Calculated properties

Q: What does PET-OMat-S+D3(BJ) (machine-learned potential) give for HgMnTe2 (Cm)?
A: The average volume per atom is 32.4 A^3/atom.